Computed values

| Compound | Symmetry | Theory | Remark | Enthalpy of formation [eV atom⁻¹] |
|---|---|---|---|---|
| SnCuPdHf | No. 216 | HSE | - | -0.54 |
| Ni6Zn2N | Fm-3m | HSE | - | -0.12 |
| KB2SbO6 | No. 148 | GGA-PBEsol | - | -2.09 |
| Ti2Te | No. 194 | PET-OMAD-S (machine-learned potential) | - | -0.35 |
| ScInS3 | Cmc21 | PET-OMat-S+D3(BJ) (machine-learned potential) | - | -1.32 |
| PtMgP | No. 187 | DFT-LDA | - | -0.67 |
| SnCu2BeSe2S2 | No. 5 | HSE | - | -0.58 |
| Al3GaSbAs3 | No. 160 | r²SCAN | - | -0.50 |
| Cd5ZnS2Te4 | No. 156 | PET-MAD-S 1.6 (machine-learned potential) | - | -0.63 |
| BiAgSr | No. 109 | PET-OMat-S (machine-learned potential) | - | -0.52 |
| InGa2P2Sb | Cm | GGA-PBEsol | - | -0.16 |
| SnTi3 | No. 223 | rev-vdW-DF2 | - | -0.31 |
| Sr5BaSe3Te3 | No. 8 | r²SCAN | - | -2.20 |
| W3Ta2TiN6 | No. 156 | PET-OMat-S (machine-learned potential) | - | -0.80 |
| GaTlCl6 | No. 148 | r2SCAN+D3(BJ)-ATM | doubtful: it includes the strain energy of another functional's geometry | -1.06 |
| CdNi2Sc3 | No. 123 | r²SCAN | - | -0.44 |
| PtZn2O4 | No. 65 | r²SCAN | - | -1.15 |
| Ba4MgCdBi4 | Cm | r²SCAN | - | -0.99 |
| AgLaCaSeTe2 | No. 63 | PET-OMat-S (machine-learned potential) | - | -1.31 |
| SnSiSe3 | No. 148 | MACE-MPA-0 (machine-learned potential) | - | -0.24 |
| BaCa2LaAu | P4/mmm | MS-B86bl | doubtful: it includes the strain energy of another functional's geometry | -0.29 |
| ZnCuRhY | No. 216 | r²SCAN | - | -0.37 |
| CuPt-type GaInP2 | - | r²SCAN | - | -0.40 |
| Ba3GaO5 | I4/mcm | HSE | - | -2.24 |
| Cu2ZnGeTe4 | I-4 | PET-OMat-S (machine-learned potential) | - | -0.20 |
| half-Heusler RhHfSb | - | SevenNet-l3i5+D3(BJ) (machine-learned potential) | - | -0.95 |
| GaIn4As3Sb2 | No. 160 | optB88-vdW | - | -0.14 |
| PbSi3C3Sn | Pm | GGA-PBEsol | - | 0.51 |
| Sb2Al2PAs3 | No. 160 | r²SCAN | - | -0.10 |
| Sc2SrO4 | No. 40 | r2SCAN+rVV10 | - | -3.45 |
| InAcS2 | No. 11 | GGA-PBEsol | - | -1.50 |
| TlSnCsCl6 | No. 149 | PBEsol+D3(BJ) | doubtful: it includes the strain energy of another functional's geometry | -1.22 |